ordered BaTe₀.₅Se₀.₅ [P4/mmm]; DFT-PBE (remark: doubtful: it includes the strain energy of another functional's geometry); excess enthalpy over a mechanical mixture of Fm3̄m BaTe and Fm3̄m BaSe: 33.83 meV atom⁻¹